{"compound": "cubic BAs", "space_group": "F-43m", "system": "+1.5% uniaxial strain along [001]", "method": "PBEsol+D3", "strain energy Es [meV/atom]": 2.285, "uniaxial stress σ (positive in tension) [GPa]": 3.531}
{"compound": "GeSH2", "space_group": "Cm, No. 8", "method": "r2SCANh", "theoretical smallest valence-to-conduction band gap at the same k-point [eV]": 3.435}
{"compound": "SrPt2ZnMg", "space_group": "I-4m2, No. 119", "method": "DFT (r2SCAN)", "electron-phonon resistivity at 300 K [μΩ·cm]": 11.0}
{"compound": "IrCu5", "space_group": "R32", "method": "PET-OMAD-S (machine-learned potential)", "average volume per atom [Å³/atom]": 11.9}
{"compound": "LaLu3S4F4", "space_group": "Imm2, No. 44", "method": "r2SCAN+D4", "remark": "doubtful: it includes the strain energy of another functional's geometry", "formation energy [eV/atom]": -3.27}
{"compound": "Sr2As2O2Te3", "space_group": "C2/m, No. 12", "method": "hybrid DFT (HSE06)", "wavenumber of the lowest-lying optical phonon at the Brillouin zone centre (negative if imaginary) [cm-1]": -91.55}
{"compound": "ZrTiSnS6", "space_group": "P3m1, No. 156", "system": "uniaxial [11-20] strain of +1%", "method": "HSE06+D3(BJ)", "average volume per atom [Å³/atom]": 20.5}
{"compound": "VNbSiGe", "space_group": "Pmm2", "method": "AM05", "average volume per atom [Å³/atom]": 14.8}
{"compound": "CaY2O4", "space_group": "Cmcm, No. 63", "method": "DD-PBE0+SOC", "theoretical smallest valence-to-conduction band gap at the same k-point [eV]": 5.699}
{"compound": "BiSbNb2O8", "space_group": "Cm, No. 8", "method": "mBJ", "conduction-band effective mass [mₑ]": 1.18}
{"compound": "TaVNi2Al2", "space_group": "P-4m2, No. 115", "method": "HSEsol+SOC", "average volume per atom [Å³/atom]": 14.5}
{"compound": "In3GaP4", "space_group": "Amm2, No. 38", "method": "DFT (PBEsol)", "formation energy [eV/atom]": -0.24}